Simulation summary

HSE06+D3 gives BaBeTe2 (I-42d) a calculated smallest direct gap of 1.25 eV, a calculated energy gap including spin-orbit interaction of 1.18 eV, a mass per unit volume of 5.77 g/cm3 and a formation energy ΔEcp relative to the most competing phases of 108 meV per atom.
vdW-DF-cx predicts that CsNdMgTe3 (Cmcm) has a ΔHf of -1.25 eV per atom.